## BaCu2Ga in R-3m, rhombohedral
DFT-r2SCAN results
ρλ along the worst axis: 53.0 ×10⁻¹⁶ Ω m²